Computed values

According to HISS+SOC, orthorhombic AuLa (Cmcm) has a density of states within about 0.2 eV of the Fermi energy of 0.532 states/eV per atom and a ⟨v_F⟩ of 4.810 10⁵ m/s.

At the DFT (r2SCAN) level, tetragonal ordered GaP0.5As0.25Sb0.25 (I-42m) shows a formation enthalpy of -0.39 eV/atom.

At the SevenNet-l3i5 (machine-learned potential) level, hexagonal SnLiN (P6_3mc) shows a mean atomic volume of 15.3 Å³/atom.

According to DFT (r2SCAN), rhombohedral NbTi2ZrN4 (R3m) has a crystallographic density D_x of 6.683 g/cm^3, a mean nearest-neighbour distance of 2.167 angstrom, a length of lattice vector a of 3.084 angstrom, a unit-cell edge length c of 30.39 angstrom and a mean distance d_avg of the 6 nearest atoms from the Nb site of 2.213 angstrom.